DFT results

Task: estimate the r2SCAN result for hexagonal SrHgSn intermetallic (space group P63mc) (-1% [0001] uniaxial strain).
Answer: density of states within about 0.2 eV of the Fermi level 0.125 states/eV per atom, energy relative to the unstrained cell 0.167 meV/atom and uniaxial stress, positive in tension -0.193 GPa

Task: estimate the r2SCAN result for orthorhombic CSi5 (space group Imm2).
Answer: volume 16.3 Å³/atom